DFT results

We ran LDA on P42/nmc-phase ZrO$_2$ with 6.25% Y and 3.12% Ce cation substitution, compensated by vacancies on 1.56% of the O sites (cell and ions relaxed to zero stress, single Zr$_{29}$Y$_2$CeO$_{63}$ SQS cell) (remark: not checked against measurements) and found that its calculated VBM–CBM gap (counting any defect levels) is 2.4 eV.

We ran HSE06 on r2SCAN+rVV10 geometries on polar orthorhombic (Pca21) Hf0.5Zr0.5O2 with Sc on 6.25% of the cation sites and compensating vacancies on 1.56% of the O sites (clamped to the polar phase's (001) plane at -2% biaxial strain, in its own lowest orientation, one quasi-random Hf15Zr15Sc2O63 cell) (remark: not checked against measurements) and found that its calculated VBM–CBM gap (counting any defect levels) is 5.1 eV.

We ran HSE06 on r2SCAN+rVV10 geometries on P21/c ZrO$_2$ with 6.25% of the cations replaced by Al and 6.25% by Ta (polar-phase (001) in-plane lattice, ε$_∥$ = +2%, this phase in its lowest-energy epitaxial orientation, single quasirandom Zr$_{28}$Al$_2$Ta$_2$O$_{64}$ supercell) (remark: not checked against measurements) and found that its calculated VBM–CBM gap (counting any defect levels) is 5.2 eV.

We ran HSE06 on r2SCAN+rVV10 geometries on nitrogen-doped polar orthorhombic HfO$_2$ (space group Pca2_1), N on 3.12% of anion sites, compensating V_O on 1.56% of O sites ((111) film, biaxial misfit strain 0%, Hf$_{32}$O$_{61}$N$_2$ computational cell) (remark: not checked against measurements) and found that its calculated VBM–CBM gap (counting any defect levels) is 4.8 eV.

When cation–anion codoped Pca2₁ Hf$_{0.5}$Zr$_{0.5}$O$_2$ (V on 12.5% of cation sites, N on 6.25% of anion sites) (cell and ions relaxed to zero stress, single Hf$_{14}$Zr$_{14}$V$_4$O$_{60}$N$_4$ SQS cell) is calculated with HSE06 on r2SCAN+rVV10 geometries (remark: not checked against measurements), the calculated VBM–CBM gap (counting any defect levels) is 3.6 eV.

When a two-layer heterojunction with PtS$_2$ above and polar α-In$_2$Se$_3$ below ((2×2)/(√3×√3)R30° supercell, polar layer strained to match, polarization pointing away from PtS$_2$ on its octahedral side) is calculated with HSE06 on r2SCAN+rVV10 geometries (remark: not checked against measurements), the calculated VBM–CBM gap is 1.4 eV.

We ran HSE06 on r2SCAN+rVV10 geometries on Zn+Zr co-substituted rocksalt GaN (cation-site fractions: 8.33% Zn, 8.33% Zr) (cell and ions relaxed to zero stress, single Ga$_{40}$Zn$_4$Zr$_4$N$_{48}$ SQS cell) (remark: this method missed its lab check) and found that its calculated VBM–CBM gap (counting any defect levels) is 2.1 eV.

When Si:HfO$_2$ in the antipolar Pbca phase, 12.5 cation% Si (cell and ions relaxed to zero stress, single Hf$_{28}$Si$_4$O$_{64}$ SQS cell) is calculated with HSE06 on r2SCAN+rVV10 geometries (remark: not checked against measurements), the calculated VBM–CBM gap (counting any defect levels) is 5.5 eV.

When planar-constrained hexagonal h-AlN doped with Si on 18.8% of cation sites and charge-balanced by 6.25% cation vacancies (cell and ions relaxed to zero stress, single Al$_{36}$Si$_9$N$_{48}$ SQS cell) is calculated with HSE06 on r2SCAN+rVV10 geometries (remark: this method missed its lab check), the calculated VBM–CBM gap (counting any defect levels) is 4.3 eV.

When the 180° domain wall on (010) in polar orthorhombic (Pca21) Hf0.5Zr0.5O2 (with the tetragonal pattern reversed and the polar layers shifted by half a cell, cations ordered in planes that alternate along c) is calculated with HSE06 on r2SCAN+rVV10 geometries (remark: not checked against measurements), the calculated VBM–CBM gap (of a single domain, on the supercell's k-mesh) is 5.6 eV, the calculated VBM–CBM gap (with the walls, on the supercell's k-mesh) is 5.0 eV, the VBM shift relative to a single domain is 0.45 eV and the E$_c$ − E$_c$(single domain) is -0.16 eV.

We ran r2SCAN+rVV10 on rutile-structured TiO$_2$ with 1 aluminum substituted for titanium and 1 interstitially incorporated hydrogen per 8 formula units (film orientation: (001), biaxial strain: 0%, space group: P1, configuration: lowest in energy found) (remark: not checked against measurements) and found that its calculated VBM–CBM gap is 2.5 eV.

We ran DD-PBE0 on r2SCAN+rVV10 geometries on rutile TiO2 with 1 Ge for Ti in 8 formula units ((110) film clamped to the lattice of RuO2, space group Cm) (remark: not checked against measurements; for one orientation of the dopants) and found that its calculated VBM–CBM gap is 3.2 eV.

When non-polar orthorhombic (Pbcn) HfO2 with Ca on 3.12% of the cation sites, compensating vacancies on 1.56% of the O sites and uncompensated vacancies on 1.56% of the O sites (cell and ions relaxed to zero stress, single Hf$_{31}$CaO$_{62}$ SQS cell) is calculated with HSE06 on r2SCAN+rVV10 geometries (remark: not checked against measurements), the calculated VBM–CBM gap (counting any defect levels) is 2.4 eV.

When P21/c Hf$_{0.5}$Zr$_{0.5}$O$_2$ with 3.12% of the cations replaced by Sr, charge-balanced by O vacancies at 1.56% site concentration (polar-phase (001) in-plane lattice, ε$_∥$ = +3%, this phase in its lowest-energy epitaxial orientation, single quasirandom Zr$_{16}$Hf$_{15}$SrO$_{63}$ supercell) is calculated with HSE06 on r2SCAN+rVV10 geometries (remark: not checked against measurements), the calculated VBM–CBM gap (counting any defect levels) is 5.4 eV.

We ran GGA-PBEsol on P21/c Hf$_{0.75}$Zr$_{0.25}$O$_2$ with 3.12% of the cations replaced by Ba, charge-balanced by O vacancies at 1.56% site concentration (cell and ions relaxed to zero stress, single Hf$_{23}$Zr$_8$BaO$_{63}$ SQS cell) (remark: not checked against measurements) and found that its calculated VBM–CBM gap (counting any defect levels) is 3.8 eV.

When a (111) superlattice of perovskite SrTiO3 and BaZrO3 (3 and 1 cation planes in turn, stress-free, space group R3) is calculated with HSE06 on r2SCAN+rVV10 geometries (remark: not checked against measurements), the calculated VBM–CBM gap is 3.7 eV.

When layered hexagonal phase of GaN containing magnesium at 25% and titanium at 25% of the cation sites, constrained to stay flat (cell and ions relaxed to zero stress, single Ga$_{24}$Mg$_{12}$Ti$_{12}$N$_{48}$ SQS cell) is calculated with r²SCAN (remark: the same calculation in HSE06 missed its lab check), the calculated VBM–CBM gap (counting any defect levels) is 1.2 eV.

When Sr-site-substituted SrTiO$_3$ in the perovskite structure (5 Ba per 8 f.u.) (SG Cm, 1 SQS cell, unstressed) is calculated with r2SCAN+rVV10 (remark: not checked against measurements), the calculated VBM–CBM gap is 2.6 eV.

When anatase TiO2 with 2 In for Ti and 1 O vacancy in 24 formula units (lowest arrangement found, stress-free, space group Pmm2) is calculated with LDA (remark: not checked against measurements), the calculated VBM–CBM gap is 2.1 eV.

When charge-compensated Mo-doped monoclinic Hf$_{0.5}$Zr$_{0.5}$O$_2$ (P21/c) with Mo on 12.5% of the metal sites and metal vacancies on 6.25% of the metal sites (cell and ions relaxed to zero stress, single Zr$_{14}$Hf$_{12}$Mo$_4$O$_{64}$ SQS cell) is calculated with HSE (remark: not checked against measurements), the calculated VBM–CBM gap (counting any defect levels) is 3.5 eV.

We ran HSE06 on r2SCAN+rVV10 geometries on tetragonal (P42/nmc) HfO2 with La on 3.12% of the cation sites, Gd on 3.12% of the cation sites and compensating vacancies on 1.56% of the O sites (stress-free, one quasi-random Hf30LaGdO63 cell) (remark: not checked against measurements; the tetragonal cell is distorted, and is tetragonal only on average; 4f levels left out) and found that its calculated VBM–CBM gap (counting any defect levels) is 5.9 eV.

We ran HSE06 on r2SCAN+rVV10 geometries on anatase TiO2 with 1 Y for Ti and 1 Ta for Ti in 8 formula units (lowest arrangement found, stress-free, space group P1) (remark: not checked against measurements) and found that its calculated VBM–CBM gap is 3.7 eV.

When an antiparallel bilayer of ZrS2 on H-MoTe2 in AbA CbA stacking (sites lettered from the bottom, anions in capitals, strained to a common lattice) is calculated with r2SCAN+rVV10 (remark: not checked against measurements; rough, as the gap is nearly or fully closed), the calculated VBM–CBM gap is 0.0 eV.

When P21/c Hf$_{0.5}$Zr$_{0.5}$O$_2$ with 6.25% of the cations replaced by La, charge-balanced by O vacancies at 1.56% site concentration (polar-phase (001) in-plane lattice, ε$_∥$ = -2%, this phase in its lowest-energy epitaxial orientation, single quasirandom Hf$_{15}$Zr$_{15}$La$_2$O$_{63}$ supercell) is calculated with r²SCAN (remark: not checked against measurements), the calculated VBM–CBM gap (counting any defect levels) is 4.1 eV.